Simulation summary

With DFT-r2SCAN, we obtain for monoclinic Mg2CdTe3 (space group Cc, monoclinic) a maximum directional lattice thermal conductivity at 300 K from the Boltzmann transport equation with r2SCAN of 5.44 W/m-K.

With DFT-HSE06, we obtain for orthorhombic ZnV3O7 (space group Pnma, orthorhombic) a calculated lowest direct bandgap of 3.38 eV.

Calculations on the hexagonal LuCu4In (0001) surface (space group P6_3mc, hexagonal) with DFT-r2SCAN yield a specific surface energy of 1.5 J m⁻².

Calculations on tetragonal ZrOTe (space group P4/nmm, tetragonal) with HSE06+D3 yield a formation energy of -2.3 eV per atom.

Calculations on rhombohedral Y2O3 (space group R-3c, rhombohedral) with DFT-HSE06 yield a calculated VBM–CBM gap of 6.0 eV. Experimentally, Y2O3 (Ia-3) has a band gap of 5.6 eV (approximate).

Calculations on the orthorhombic Sc3Pt4In (221) surface (space group Pmma, orthorhombic) with DFT-r2SCAN yield a specific surface energy of 1.2 J m⁻².

With r2SCAN, for the best-conducting or the mean polarisation, we obtain for hexagonal SrNi2Al9 (space group P6/mmm, hexagonal) (remark: above a zero of ε1 at 0.97 eV that is too damped to count) an energy ħω_pl of the lowest plasma resonance (highest-conductivity or mean polarisation) of 14.71 eV.

With r2SCAN0, we obtain for Lu2Hf2O7 (space group C2/m) a cell volume per atom of 16 Å^3/atom.

Calculations on monoclinic Th3OsSe2 (space group C2/m, monoclinic) with DFT-r2SCAN yield a cell volume per atom of 28 Å^3/atom.

Calculations on the (101) surface of Zr4CN (space group I41md) with DFT-r2SCAN yield a specific surface energy of 2.0 J m⁻².

With DFT-r2SCAN, we obtain for the monoclinic Ti11O14 (11-1) surface (space group C2/m, monoclinic) a specific surface energy of 1.2 J m⁻².

With Slack's formula on r2SCAN+U's elastic constants, we obtain for wolframite-type MnMoO4 (space group P2/c, monoclinic) a lattice thermal conductivity at 300 K from the Slack model of 2.06 W/m-K.

With isotropic Eliashberg theory in PBEsol, we obtain for monoclinic Ba3Sn2N2 (space group P2_1/m, monoclinic) a superconducting critical temperature Tc from the isotropic Eliashberg equations of 0.1 K.

With DFT-r2SCAN, we obtain for the orthorhombic Na2UO4 (210) surface (space group Pbam, orthorhombic) a specific surface energy of 0.6 J m⁻².

Calculations on monoclinic Ba2Sr2CaTi5O15 (space group Pm, monoclinic) with an independent-particle absorption spectrum (r2SCAN, shifted to HSE06's gap) yield a calculated energy of the absorption threshold above the fundamental gap of 0.58 eV, a birefringence Δn at 589 nm of 0.054 and an index of refraction n for 589 nm light of 2.26.

With DFT-r2SCAN, we obtain for tetragonal SrSnO3 a formation energy of -2.5 eV per atom.